DFT results

1. ZnAu3 (No. 166): PBEsol lowest Γ-point phonon frequency excluding acoustic modes (imaginary reported as negative) 46.37 cm-1
2. Cd3S2Se (No. 156): PBEsol lowest Γ-point phonon frequency excluding acoustic modes (imaginary reported as negative) 34.99 cm-1
3. TiGeSi4N8 (Pm): PBEsol lowest Γ-point phonon frequency excluding acoustic modes (imaginary reported as negative) 123.5 cm-1
4. ZnCdO2 (No. 156), +2.25% isotropic strain within the (0001) plane: PET-OMat-S (machine-learned potential) lowest Γ-point phonon frequency excluding acoustic modes (imaginary reported as negative) 77.89 cm-1
5. HfSSe, two-dimensional (2D) nanosheet, biaxial strain ε_∥ = +1.5%: LDA lowest Γ-point phonon frequency excluding acoustic modes (imaginary reported as negative) 108.6 cm-1
6. NaTaSO2 (P4/mmm): r2SCAN (remark: doubtful) lowest Γ-point phonon frequency excluding acoustic modes (imaginary reported as negative) -196.8 cm-1
7. Ag2Au3Pd2Si3 (No. 10): PET-OMat-S (machine-learned potential) lowest Γ-point phonon frequency excluding acoustic modes (imaginary reported as negative) 35.74 cm-1
8. ZnHg7Se3Te5 (No. 160): PET-OMAD-S (machine-learned potential) lowest Γ-point phonon frequency excluding acoustic modes (imaginary reported as negative) 11.59 cm-1